{"compound": "hexagonal wurtzite GaN having Mg on 18.8% of its cation sites and compensating vacancies on 6.25% of its N sites", "system": "zero external stress, random alloy modelled by one Ga39Mg9N45 SQS", "method": "r2SCAN", "remark": "not checked against measurements", "static dielectric constant perpendicular to c at fixed strain": 9.65, "low-frequency dielectric constant for E ∥ c, clamped cell": 10.64}